Formula; Symmetry; System; Functional; Remark; Highest Γ-point phonon frequency [cm-1]
CdSnN2; R3m; on the lattice of ZnSnN2; MACE-MPA-0 (machine-learned potential); without LO-TO splitting; 713